Computed values

ZrTiSn2S4Se4, 2D form; HSE06 (remark: doubtful: it includes the strain energy of another functional's geometry); E_mix (reference: TiSnS2Se2 and ZrSnS2Se2 sheets of the same type): 4.283 meV per atom